Relaxed structures from a DFT study of these cases:
- RuO4 adsorbed on α-cristobalite SiO2(101) with 4.9 Cl per nm²
- the reaction Cl* + RuO4 → RuO4Cl* (bound by one of its O in the place of that Cl) on α-cristobalite SiO2(101) with 4.9 Cl per nm²
- the reaction RuO4 → RuO4 (which only trades O with the surface, and is left with no bond to it) on α-cristobalite SiO2(101) with 4.9 Cl per nm²

They can include metastable forms and reference structures, such as a clean host or a free molecule. Learned potentials proposed many of the starting structures, and made any amorphous part.

A slab (Cl8H8O60RuSi32), relaxed in r2SCAN+rVV10 with the first 40 atoms held:
109
Lattice="12.8567 0 0 -2.0524 12.6918 0 0 0 25" pbc="T T F"
H 7.08 2.814 6
H 3.353 5.987 6
H -0.375 9.16 6
H 8.755 12.333 6
H 1.73 0.184 6.474
H 10.859 3.357 6.474
H 7.132 6.53 6.474
H 3.405 9.703 6.474
O 5.86 1.102 7.332
O 2.133 4.275 7.332
O 11.262 7.448 7.332
O 7.535 10.621 7.332
Si 6.589 2.542 7.355
Si 2.862 5.715 7.355
Si -0.866 8.888 7.355
Si 8.264 12.061 7.355
Si 2.254 0.294 7.843
O 9.266 0.518 7.774
Si 11.383 3.467 7.843
O 5.539 3.691 7.774
Si 7.656 6.64 7.843
O 1.812 6.864 7.774
Si 3.929 9.813 7.843
O 10.942 10.037 7.774
O 0 2.816 7.898
O 9.129 5.989 7.898
O 5.402 9.162 7.898
O 1.675 12.335 7.898
Si 5.232 0.017 8.345
O 2.383 1.84 8.29
Si 1.505 3.19 8.345
O 11.512 5.013 8.29
Si 10.634 6.363 8.345
O 7.785 8.186 8.29
Si 6.907 9.536 8.345
O 4.058 11.358 8.29
O 7.806 2.577 8.414
O 4.078 5.75 8.414
O 0.351 8.923 8.414
O 9.48 12.096 8.414
Si 9.103 1.719 8.844
Si 5.376 4.891 8.845
Si 1.649 8.064 8.843
Si 10.778 11.238 8.843
O 10.408 2.674 8.866
O 6.679 5.847 8.865
O 2.952 9.02 8.865
O -0.775 12.194 8.866
O 5.265 0.647 9.833
O 1.537 3.819 9.834
O 10.669 7 9.833
O 6.936 10.164 9.835
O 8.902 1.122 10.327
O 5.184 4.286 10.328
O 1.451 7.457 10.322
O 10.58 10.63 10.322
Si 4.776 0.383 11.347
Si 1.049 3.557 11.349
O 9.46 5.271 11.347
Si 10.176 6.72 11.343
Si 6.445 9.898 11.349
O 0.332 2.113 11.393
O 5.717 8.459 11.386
O 1.986 11.641 11.387
O 11.055 0.62 11.777
Si 9.574 1.265 11.791
O 3.739 1.54 11.782
O 7.323 3.793 11.808
Si 5.848 4.447 11.794
O 0.003 4.703 11.788
O 3.591 6.954 11.793
Si 2.117 7.616 11.786
O 9.124 7.858 11.796
O -0.133 10.127 11.79
Si -1.609 10.782 11.786
O 5.398 11.04 11.792
O 9.711 2.817 12.221
O 5.994 6.002 12.199
O 2.269 9.172 12.188
O -1.464 12.336 12.199
Si 12.535 0.967 12.317
Si 8.815 4.15 12.308
Si 5.074 7.317 12.321
Si 1.35 10.488 12.315
O 6.031 0.441 12.357
O 2.304 3.63 12.363
O 11.422 6.782 12.367
O 7.702 9.96 12.359
O 8.646 0.469 12.835
Si 3.58 2.762 12.827
O 4.898 3.686 12.849
Si -0.15 5.926 12.836
O 1.166 6.856 12.838
Si 8.977 9.091 12.833
O 10.302 10.008 12.833
Si 5.253 12.269 12.836
Cl 12.451 1.573 14.244
Cl 8.8 4.856 14.208
Cl 5.001 7.924 14.247
Cl 1.28 11.093 14.243
O 6.941 2.171 14.568
Cl 3.286 2.069 14.701
Cl -0.411 5.248 14.715
Cl 8.696 8.438 14.719
Cl 4.966 11.585 14.714
Ru 6.619 2.695 16.138
O 5.728 4.12 16.084
O 8.068 2.969 16.948
O 5.752 1.509 16.956

A slab (Cl8H8O60RuSi32), relaxed in r2SCAN+rVV10 with the first 40 atoms held:
109
Lattice="12.8567 0 0 -2.0524 12.6918 0 0 0 25" pbc="T T F"
H 7.08 2.814 6
H 3.353 5.987 6
H -0.375 9.16 6
H 8.755 12.333 6
H 1.73 0.184 6.474
H 10.859 3.357 6.474
H 7.132 6.53 6.474
H 3.405 9.703 6.474
O 5.86 1.102 7.332
O 2.133 4.275 7.332
O 11.262 7.448 7.332
O 7.535 10.621 7.332
Si 6.589 2.542 7.355
Si 2.862 5.715 7.355
Si -0.866 8.888 7.355
Si 8.264 12.061 7.355
Si 2.254 0.294 7.843
O 9.266 0.518 7.774
Si 11.383 3.467 7.843
O 5.539 3.691 7.774
Si 7.656 6.64 7.843
O 1.812 6.864 7.774
Si 3.929 9.813 7.843
O 10.942 10.037 7.774
O 0 2.816 7.898
O 9.129 5.989 7.898
O 5.402 9.162 7.898
O 1.675 12.335 7.898
Si 5.232 0.017 8.345
O 2.383 1.84 8.29
Si 1.505 3.19 8.345
O 11.512 5.013 8.29
Si 10.634 6.363 8.345
O 7.785 8.186 8.29
Si 6.907 9.536 8.345
O 4.058 11.358 8.29
O 7.806 2.577 8.414
O 4.078 5.75 8.414
O 0.351 8.923 8.414
O 9.48 12.096 8.414
Si 9.104 1.718 8.843
Si 5.375 4.892 8.842
Si 1.648 8.064 8.843
Si 10.778 11.238 8.845
O 10.407 2.675 8.866
O 6.68 5.846 8.865
O 2.952 9.02 8.865
O -0.775 12.193 8.865
O 5.265 0.641 9.837
O 1.539 3.83 9.831
O 10.672 6.987 9.834
O 6.937 10.164 9.836
O 8.909 1.111 10.323
O 5.175 4.287 10.323
O 1.448 7.458 10.322
O 10.581 10.644 10.331
O 0.314 2.118 11.348
Si 1.041 3.561 11.341
Si 10.171 6.735 11.345
Si 6.436 9.908 11.348
Si 4.768 0.387 11.351
O 9.429 5.304 11.394
O 5.697 8.474 11.385
O 1.981 11.643 11.396
O 11.043 0.621 11.806
Si 9.568 1.278 11.79
O 3.729 1.545 11.777
O 7.312 3.787 11.794
Si 5.839 4.449 11.787
O -0.006 4.705 11.789
O 3.584 6.956 11.797
Si 2.111 7.617 11.787
O 9.134 7.9 11.755
O -0.143 10.139 11.808
Si -1.616 10.799 11.8
O 5.403 11.068 11.782
O 9.719 2.837 12.182
O 5.991 6.007 12.185
O 2.259 9.173 12.189
O -1.471 12.354 12.215
Si 12.532 0.99 12.304
Si 8.796 4.148 12.319
Si 5.069 7.321 12.317
Si 1.345 10.492 12.327
O 6.016 0.453 12.373
O 2.285 3.618 12.367
O 11.419 6.797 12.367
O 7.684 9.962 12.37
O 8.611 0.528 12.842
Si 3.572 2.761 12.831
O 4.887 3.693 12.84
Si -0.159 5.932 12.835
O 1.161 6.854 12.839
Si 8.97 9.104 12.82
O 10.285 10.034 12.846
Si 5.248 12.285 12.837
Cl 12.5 1.682 14.207
Cl 5.006 7.925 14.245
Cl 8.726 4.735 14.252
Cl 1.286 11.09 14.256
Cl 3.305 2.073 14.706
Cl -0.436 5.266 14.716
Cl 8.71 8.361 14.68
Cl 4.976 11.599 14.712
O 8.48 11.717 14.863
O 11.009 11.132 15.774
Ru 9.454 11.584 16.234
O 11.561 0.369 17.038
O 8.811 10.43 17.274

A slab (Cl8H8O60RuSi32), relaxed in r2SCAN+rVV10 with the first 40 atoms held:
109
Lattice="12.8567 0 0 -2.0524 12.6918 0 0 0 25" pbc="T T F"
H 7.08 2.814 6
H 3.353 5.987 6
H -0.375 9.16 6
H 8.755 12.333 6
H 1.73 0.184 6.474
H 10.859 3.357 6.474
H 7.132 6.53 6.474
H 3.405 9.703 6.474
O 5.86 1.102 7.332
O 2.133 4.275 7.332
O 11.262 7.448 7.332
O 7.535 10.621 7.332
Si 6.589 2.542 7.355
Si 2.862 5.715 7.355
Si -0.866 8.888 7.355
Si 8.264 12.061 7.355
Si 2.254 0.294 7.843
O 9.266 0.518 7.774
Si 11.383 3.467 7.843
O 5.539 3.691 7.774
Si 7.656 6.64 7.843
O 1.812 6.864 7.774
Si 3.929 9.813 7.843
O 10.942 10.037 7.774
O 0 2.816 7.898
O 9.129 5.989 7.898
O 5.402 9.162 7.898
O 1.675 12.335 7.898
Si 5.232 0.017 8.345
O 2.383 1.84 8.29
Si 1.505 3.19 8.345
O 11.512 5.013 8.29
Si 10.634 6.363 8.345
O 7.785 8.186 8.29
Si 6.907 9.536 8.345
O 4.058 11.358 8.29
O 7.806 2.577 8.414
O 4.078 5.75 8.414
O 0.351 8.923 8.414
O 9.48 12.096 8.414
Si 9.103 1.719 8.842
Si 5.376 4.891 8.843
Si 1.648 8.064 8.844
Si 10.779 11.238 8.843
O 10.407 2.674 8.866
O 6.679 5.847 8.865
O 2.953 9.019 8.865
O -0.775 12.194 8.865
O 5.265 0.65 9.834
O 1.541 3.819 9.834
O 10.664 6.993 9.834
O 6.941 10.161 9.837
O 8.904 1.113 10.322
O 5.176 4.285 10.323
O 1.447 7.467 10.328
O 10.586 10.631 10.323
Si 4.769 0.381 11.345
Si 1.045 3.558 11.346
Si 10.168 6.731 11.346
Si 6.441 9.902 11.349
O 0.308 2.124 11.385
O 9.426 5.299 11.38
O 5.709 8.465 11.388
O 1.993 11.629 11.365
O 11.044 0.614 11.792
Si 9.57 1.275 11.786
O 3.723 1.526 11.791
O 7.314 3.781 11.795
Si 5.841 4.441 11.788
O 0.002 4.709 11.776
O 3.587 6.96 11.794
Si 2.112 7.617 11.794
O 9.138 7.892 11.787
O -0.139 10.139 11.812
Si -1.612 10.799 11.79
O 5.401 11.058 11.779
O 9.719 2.832 12.187
O 5.988 5.998 12.192
O 2.255 9.17 12.215
O -1.458 12.356 12.186
Si 12.528 0.976 12.316
Si 8.799 4.147 12.314
Si 5.072 7.316 12.319
Si 1.351 10.498 12.316
O 6.017 0.445 12.367
O 2.294 3.62 12.365
O 11.419 6.78 12.363
O 7.685 9.963 12.376
O 8.618 0.514 12.838
Si 3.572 2.753 12.835
O 4.893 3.675 12.839
Si -0.154 5.926 12.829
O 1.17 6.841 12.844
Si 8.976 9.112 12.835
O 10.278 10.058 12.84
Si 5.249 12.277 12.832
Cl 12.458 1.575 14.245
Cl 8.738 4.758 14.241
Cl 5.004 7.921 14.247
Cl 1.325 11.173 14.226
O -0.658 8.576 14.575
Cl 3.293 2.088 14.716
Cl -0.423 5.214 14.7
Cl 8.719 8.428 14.716
Cl 4.985 11.594 14.709
Ru -0.443 8.562 16.247
O 1.067 7.921 16.616
O -0.54 10.135 16.835
O 11.21 7.63 16.961

A slab (Cl8H8O60RuSi32), relaxed in r2SCAN+rVV10 with the first 40 atoms held:
109
Lattice="12.8567 0 0 -2.0524 12.6918 0 0 0 25" pbc="T T F"
H 7.08 2.814 6
H 3.353 5.987 6
H -0.375 9.16 6
H 8.755 12.333 6
H 1.73 0.184 6.474
H 10.859 3.357 6.474
H 7.132 6.53 6.474
H 3.405 9.703 6.474
O 5.86 1.102 7.332
O 2.133 4.275 7.332
O 11.262 7.448 7.332
O 7.535 10.621 7.332
Si 6.589 2.542 7.355
Si 2.862 5.715 7.355
Si -0.866 8.888 7.355
Si 8.264 12.061 7.355
Si 2.254 0.294 7.843
O 9.266 0.518 7.774
Si 11.383 3.467 7.843
O 5.539 3.691 7.774
Si 7.656 6.64 7.843
O 1.812 6.864 7.774
Si 3.929 9.813 7.843
O 10.942 10.037 7.774
O 0 2.816 7.898
O 9.129 5.989 7.898
O 5.402 9.162 7.898
O 1.675 12.335 7.898
Si 5.232 0.017 8.345
O 2.383 1.84 8.29
Si 1.505 3.19 8.345
O 11.512 5.013 8.29
Si 10.634 6.363 8.345
O 7.785 8.186 8.29
Si 6.907 9.536 8.345
O 4.058 11.358 8.29
O 7.806 2.577 8.414
O 4.078 5.75 8.414
O 0.351 8.923 8.414
O 9.48 12.096 8.414
Si 9.103 1.718 8.843
Si 5.376 4.892 8.844
Si 1.649 8.064 8.844
Si 10.778 11.238 8.842
O 10.407 2.674 8.866
O 6.68 5.847 8.866
O 2.952 9.02 8.866
O -0.775 12.193 8.866
O 5.261 0.644 9.835
O 1.539 3.819 9.833
O 10.666 6.991 9.835
O 6.942 10.174 9.832
O 8.904 1.111 10.322
O 5.175 4.296 10.328
O 1.457 7.458 10.327
O 10.58 10.631 10.322
Si 4.771 0.378 11.35
Si 1.05 3.553 11.347
Si 10.178 6.727 11.349
O 5.735 8.441 11.343
Si 6.448 9.891 11.342
O 0.314 2.118 11.386
O 9.462 5.283 11.393
O 1.992 11.63 11.389
O 11.05 0.607 11.785
Si 9.573 1.261 11.785
O 3.724 1.52 11.793
O 7.326 3.791 11.778
Si 5.846 4.437 11.792
O 0.01 4.708 11.782
O 3.597 6.965 11.808
Si 2.12 7.618 11.793
O 9.131 7.873 11.788
O -0.136 10.127 11.792
Si -1.61 10.788 11.786
O 5.396 11.026 11.798
O 9.717 2.815 12.2
O 5.983 5.988 12.223
O 2.265 9.172 12.2
O -1.46 12.343 12.191
Si 12.532 0.969 12.314
Si 8.808 4.138 12.317
Si 5.088 7.322 12.306
Si 1.347 10.488 12.322
O 6.03 0.441 12.358
O 2.304 3.613 12.358
O 11.433 6.801 12.361
O 7.695 9.953 12.366
O 8.629 0.484 12.832
Si 3.578 2.749 12.837
O 4.917 3.642 12.835
Si -0.148 5.931 12.826
O 1.171 6.854 12.846
Si 8.979 9.097 12.835
O 10.296 10.025 12.836
Si 5.25 12.262 12.833
Cl 12.458 1.577 14.241
Cl 8.725 4.745 14.244
Cl 5.074 8.035 14.204
Cl 1.272 11.093 14.249
O 3.22 5.343 14.589
Cl 3.291 2.064 14.714
Cl -0.442 5.24 14.701
Cl 8.717 8.42 14.714
Cl 4.967 11.614 14.72
O 1.982 7.343 16.019
Ru 2.874 5.922 16.135
O 2 4.763 16.983
O 4.311 6.227 16.955

A slab (Cl8H8O60RuSi32), relaxed in r2SCAN+rVV10 with the first 40 atoms held:
109
Lattice="12.8567 0 0 -2.0524 12.6918 0 0 0 25" pbc="T T F"
H 7.08 2.814 6
H 3.353 5.987 6
H -0.375 9.16 6
H 8.755 12.333 6
H 1.73 0.184 6.474
H 10.859 3.357 6.474
H 7.132 6.53 6.474
H 3.405 9.703 6.474
O 5.86 1.102 7.332
O 2.133 4.275 7.332
O 11.262 7.448 7.332
O 7.535 10.621 7.332
Si 6.589 2.542 7.355
Si 2.862 5.715 7.355
Si -0.866 8.888 7.355
Si 8.264 12.061 7.355
Si 2.254 0.294 7.843
O 9.266 0.518 7.774
Si 11.383 3.467 7.843
O 5.539 3.691 7.774
Si 7.656 6.64 7.843
O 1.812 6.864 7.774
Si 3.929 9.813 7.843
O 10.942 10.037 7.774
O 0 2.816 7.898
O 9.129 5.989 7.898
O 5.402 9.162 7.898
O 1.675 12.335 7.898
Si 5.232 0.017 8.345
O 2.383 1.84 8.29
Si 1.505 3.19 8.345
O 11.512 5.013 8.29
Si 10.634 6.363 8.345
O 7.785 8.186 8.29
Si 6.907 9.536 8.345
O 4.058 11.358 8.29
O 7.806 2.577 8.414
O 4.078 5.75 8.414
O 0.351 8.923 8.414
O 9.48 12.096 8.414
Si 9.102 1.718 8.844
Si 5.376 4.892 8.842
Si 1.649 8.066 8.842
Si 10.779 11.238 8.846
O 10.407 2.673 8.867
O 6.68 5.848 8.866
O 2.954 9.019 8.865
O -0.775 12.194 8.865
O 5.261 0.645 9.833
O 1.539 3.824 9.834
O 10.664 6.989 9.835
O 6.943 10.164 9.836
O 8.897 1.108 10.322
O 5.179 4.285 10.321
O 1.447 7.467 10.323
O 10.594 10.644 10.335
Si 4.774 0.353 11.344
O 0.33 2.078 11.336
Si 1.042 3.526 11.339
O 9.462 5.279 11.397
Si 10.189 6.72 11.353
O 5.756 8.444 11.392
Si 6.464 9.893 11.352
O 2.027 11.592 11.373
O 11.043 0.597 11.774
Si 9.567 1.255 11.785
O 3.717 1.49 11.79
O 7.325 3.778 11.785
Si 5.846 4.428 11.785
O -0.025 4.644 11.802
O 3.612 6.961 11.754
Si 2.128 7.6 11.783
O 9.148 7.866 11.803
O -0.125 10.141 11.824
Si -1.598 10.789 11.804
O 5.408 11.029 11.795
O 9.716 2.809 12.197
O 5.991 5.978 12.211
O 2.256 9.141 12.237
O -1.471 12.34 12.241
O 6.035 0.446 12.349
Si 12.523 0.971 12.301
Si 8.808 4.132 12.318
Si 5.086 7.305 12.311
O 2.291 3.584 12.363
O 11.458 6.783 12.35
O 7.72 9.967 12.363
Si 1.367 10.482 12.35
O 8.629 0.482 12.842
Si 3.576 2.725 12.822
O 4.897 3.647 12.824
Si -0.14 5.893 12.824
O 1.214 6.76 12.807
Si 8.991 9.095 12.843
Si 5.247 12.262 12.829
O 10.312 10.014 12.852
O 1.382 11.136 13.832
Cl 12.418 1.682 14.191
Cl 8.732 4.738 14.246
Cl 4.984 7.919 14.237
Cl 3.322 2.063 14.713
Cl -0.426 5.272 14.722
Cl 8.703 8.425 14.722
Cl 4.925 11.594 14.706
Cl 0.456 8.839 14.98
O -0.54 12.167 15.251
Ru 0.67 11.071 15.636
O 2.068 11.806 16.202
O 0.062 10.378 17.05

A slab (Cl8H8O60RuSi32), relaxed in r2SCAN+rVV10 with the first 40 atoms held:
109
Lattice="12.8567 0 0 -2.0524 12.6918 0 0 0 25" pbc="T T F"
H 7.08 2.814 6
H 3.353 5.987 6
H -0.375 9.16 6
H 8.755 12.333 6
H 1.73 0.184 6.474
H 10.859 3.357 6.474
H 7.132 6.53 6.474
H 3.405 9.703 6.474
O 5.86 1.102 7.332
O 2.133 4.275 7.332
O 11.262 7.448 7.332
O 7.535 10.621 7.332
Si 6.589 2.542 7.355
Si 2.862 5.715 7.355
Si -0.866 8.888 7.355
Si 8.264 12.061 7.355
Si 2.254 0.294 7.843
O 9.266 0.518 7.774
Si 11.383 3.467 7.843
O 5.539 3.691 7.774
Si 7.656 6.64 7.843
O 1.812 6.864 7.774
Si 3.929 9.813 7.843
O 10.942 10.037 7.774
O 0 2.816 7.898
O 9.129 5.989 7.898
O 5.402 9.162 7.898
O 1.675 12.335 7.898
Si 5.232 0.017 8.345
O 2.383 1.84 8.29
Si 1.505 3.19 8.345
O 11.512 5.013 8.29
Si 10.634 6.363 8.345
O 7.785 8.186 8.29
Si 6.907 9.536 8.345
O 4.058 11.358 8.29
O 7.806 2.577 8.414
O 4.078 5.75 8.414
O 0.351 8.923 8.414
O 9.48 12.096 8.414
Si 9.103 1.718 8.842
Si 5.377 4.892 8.845
Si 1.648 8.065 8.842
Si 10.778 11.238 8.844
O 10.407 2.673 8.866
O 6.679 5.849 8.865
O 2.953 9.02 8.866
O -0.774 12.192 8.866
O 5.256 0.639 9.838
O 1.56 3.817 9.831
O 10.662 6.997 9.833
O 6.932 10.164 9.835
O 8.902 1.112 10.322
O 5.194 4.29 10.33
O 1.443 7.463 10.322
O 10.576 10.648 10.331
Si 1.024 3.569 11.331
Si 10.153 6.745 11.343
Si 4.76 0.406 11.355
O 0.294 2.129 11.36
O 9.393 5.32 11.369
O 5.692 8.499 11.418
Si 6.436 9.93 11.351
O 1.978 11.66 11.428
O -0.025 4.734 11.703
O 11.033 0.622 11.808
Si 9.563 1.29 11.786
O 3.722 1.571 11.769
Si 5.831 4.466 11.806
O 3.578 6.968 11.796
Si 2.101 7.621 11.789
O 9.123 7.912 11.772
O -0.147 10.152 11.805
Si -1.621 10.811 11.798
O 5.404 11.098 11.77
O 7.3 3.798 11.867
O 9.719 2.851 12.162
O 5.984 6.026 12.194
O 2.247 9.177 12.196
O -1.476 12.367 12.211
Si 12.519 0.997 12.315
Si 8.805 4.165 12.325
Si 5.057 7.336 12.33
Si 1.337 10.497 12.339
O 6.012 0.484 12.371
O 2.249 3.63 12.382
O 11.393 6.785 12.372
O 7.691 9.999 12.364
O 8.608 0.548 12.849
Si 3.547 2.781 12.83
O 4.851 3.726 12.847
Si -0.173 5.918 12.801
O 1.149 6.847 12.83
Si 8.966 9.126 12.829
Si 5.241 12.309 12.83
O 10.287 10.047 12.851
Cl 12.457 1.662 14.227
O -0.339 5.198 14.241
Cl 8.843 4.772 14.255
Cl 4.965 7.917 14.266
Cl 1.261 11.068 14.277
Cl 3.29 2.065 14.699
Cl 8.668 8.439 14.701
Cl 4.965 11.606 14.699
O 1.93 5.136 15.501
Cl -0.65 7.542 15.563
Ru 0.37 5.48 16.018
O -0.462 4.13 16.561
O 0.67 6.315 17.455

A slab (Cl8H8O60RuSi32), relaxed in r2SCAN+rVV10 with the first 40 atoms held:
109
Lattice="12.8567 0 0 -2.0524 12.6918 0 0 0 25" pbc="T T F"
H 7.08 2.814 6
H 3.353 5.987 6
H -0.375 9.16 6
H 8.755 12.333 6
H 1.73 0.184 6.474
H 10.859 3.357 6.474
H 7.132 6.53 6.474
H 3.405 9.703 6.474
O 5.86 1.102 7.332
O 2.133 4.275 7.332
O 11.262 7.448 7.332
O 7.535 10.621 7.332
Si 6.589 2.542 7.355
Si 2.862 5.715 7.355
Si -0.866 8.888 7.355
Si 8.264 12.061 7.355
Si 2.254 0.294 7.843
O 9.266 0.518 7.774
Si 11.383 3.467 7.843
O 5.539 3.691 7.774
Si 7.656 6.64 7.843
O 1.812 6.864 7.774
Si 3.929 9.813 7.843
O 10.942 10.037 7.774
O 0 2.816 7.898
O 9.129 5.989 7.898
O 5.402 9.162 7.898
O 1.675 12.335 7.898
Si 5.232 0.017 8.345
O 2.383 1.84 8.29
Si 1.505 3.19 8.345
O 11.512 5.013 8.29
Si 10.634 6.363 8.345
O 7.785 8.186 8.29
Si 6.907 9.536 8.345
O 4.058 11.358 8.29
O 7.806 2.577 8.414
O 4.078 5.75 8.414
O 0.351 8.923 8.414
O 9.48 12.096 8.414
Si 9.104 1.718 8.845
Si 5.376 4.891 8.843
Si 1.649 8.064 8.843
Si 10.778 11.238 8.844
O 10.407 2.674 8.866
O 6.679 5.847 8.865
O 2.952 9.02 8.865
O -0.775 12.193 8.866
O 5.265 0.645 9.835
O 1.54 3.827 9.832
O 10.662 6.991 9.835
O 6.941 10.166 9.833
O 8.912 1.113 10.328
O 5.178 4.284 10.322
O 1.45 7.457 10.322
O 10.577 10.641 10.327
Si 4.776 0.383 11.349
O 0.332 2.098 11.347
Si 1.047 3.547 11.343
Si 10.173 6.724 11.349
Si 6.45 9.9 11.346
O 9.446 5.285 11.387
O 5.712 8.466 11.384
O 2.006 11.631 11.394
O 11.051 0.621 11.808
Si 9.575 1.273 11.794
O 3.731 1.53 11.787
O 7.319 3.782 11.791
Si 5.845 4.443 11.786
O -0.005 4.684 11.797
O 3.594 6.952 11.788
Si 2.118 7.608 11.786
O 9.125 7.866 11.793
O -0.128 10.137 11.779
Si -1.608 10.783 11.791
O 5.412 11.056 11.782
O 9.72 2.827 12.201
O 5.996 5.999 12.188
O 2.263 9.162 12.198
O -1.471 12.335 12.221
Si 12.543 0.977 12.307
Si 8.801 4.143 12.321
Si 5.077 7.315 12.314
Si 1.353 10.484 12.317
O 6.031 0.456 12.362
O 2.294 3.61 12.367
O 11.431 6.787 12.359
O 7.704 9.957 12.358
O 8.625 0.511 12.847
Si 3.579 2.754 12.835
O 4.895 3.681 12.838
Si -0.152 5.918 12.834
O 1.173 6.834 12.834
Si 8.98 9.095 12.837
O 10.318 9.989 12.835
Si 5.254 12.279 12.826
Cl 12.528 1.684 14.207
Cl 8.725 4.75 14.247
Cl 5.008 7.923 14.241
Cl 1.27 11.089 14.245
O 8.617 11.689 14.576
Cl 3.316 2.075 14.714
Cl -0.434 5.267 14.72
Cl 8.694 8.411 14.715
Cl 4.96 11.587 14.701
O 9.447 0.964 16.063
Ru 8.289 12.233 16.138
O 9.734 12.522 16.948
O 7.421 11.055 16.966

A slab (Cl8H8O60RuSi32), relaxed in r2SCAN+rVV10 with the first 40 atoms held:
109
Lattice="12.8567 0 0 -2.0524 12.6918 0 0 0 25" pbc="T T F"
H 7.08 2.814 6
H 3.353 5.987 6
H -0.375 9.16 6
H 8.755 12.333 6
H 1.73 0.184 6.474
H 10.859 3.357 6.474
H 7.132 6.53 6.474
H 3.405 9.703 6.474
O 5.86 1.102 7.332
O 2.133 4.275 7.332
O 11.262 7.448 7.332
O 7.535 10.621 7.332
Si 6.589 2.542 7.355
Si 2.862 5.715 7.355
Si -0.866 8.888 7.355
Si 8.264 12.061 7.355
Si 2.254 0.294 7.843
O 9.266 0.518 7.774
Si 11.383 3.467 7.843
O 5.539 3.691 7.774
Si 7.656 6.64 7.843
O 1.812 6.864 7.774
Si 3.929 9.813 7.843
O 10.942 10.037 7.774
O 0 2.816 7.898
O 9.129 5.989 7.898
O 5.402 9.162 7.898
O 1.675 12.335 7.898
Si 5.232 0.017 8.345
O 2.383 1.84 8.29
Si 1.505 3.19 8.345
O 11.512 5.013 8.29
Si 10.634 6.363 8.345
O 7.785 8.186 8.29
Si 6.907 9.536 8.345
O 4.058 11.358 8.29
O 7.806 2.577 8.414
O 4.078 5.75 8.414
O 0.351 8.923 8.414
O 9.48 12.096 8.414
Si 9.104 1.718 8.845
Si 5.376 4.891 8.843
Si 1.648 8.064 8.843
Si 10.778 11.238 8.844
O 10.407 2.674 8.866
O 6.679 5.847 8.865
O 2.952 9.02 8.865
O -0.775 12.193 8.866
O 5.264 0.645 9.835
O 1.541 3.828 9.832
O 10.662 6.991 9.835
O 6.941 10.166 9.833
O 8.912 1.113 10.328
O 5.178 4.284 10.322
O 1.45 7.456 10.322
O 10.577 10.64 10.327
Si 4.775 0.382 11.349
O 0.331 2.098 11.344
Si 1.047 3.547 11.342
Si 10.173 6.724 11.35
Si 6.45 9.899 11.346
O 9.445 5.284 11.387
O 5.712 8.465 11.382
O 2.005 11.63 11.393
O 11.051 0.62 11.809
Si 9.575 1.273 11.794
O 3.73 1.529 11.788
O 7.318 3.781 11.791
Si 5.845 4.442 11.786
O -0.005 4.683 11.797
O 3.594 6.952 11.789
Si 2.118 7.607 11.786
O 9.125 7.866 11.794
O -0.129 10.136 11.78
Si -1.609 10.783 11.791
O 5.411 11.055 11.782
O 9.719 2.827 12.201
O 5.996 5.998 12.189
O 2.263 9.162 12.198
O -1.471 12.335 12.22
Si 12.543 0.977 12.306
Si 8.801 4.143 12.322
Si 5.077 7.315 12.313
Si 1.352 10.484 12.317
O 6.03 0.455 12.361
O 2.293 3.609 12.367
O 11.431 6.786 12.359
O 7.703 9.956 12.359
O 8.624 0.509 12.846
Si 3.578 2.753 12.836
O 4.894 3.68 12.837
Si -0.152 5.918 12.834
O 1.173 6.833 12.834
Si 8.979 9.095 12.838
O 10.317 9.99 12.835
Si 5.253 12.278 12.826
Cl 12.53 1.685 14.205
Cl 8.725 4.75 14.248
Cl 5.009 7.925 14.24
Cl 1.27 11.09 14.244
O 8.613 11.686 14.588
Cl 3.316 2.075 14.715
Cl -0.434 5.266 14.72
Cl 8.695 8.41 14.715
Cl 4.959 11.588 14.702
O 9.452 1.003 16.025
Ru 8.28 12.265 16.136
O 7.395 11.113 16.983
O 9.721 12.556 16.951
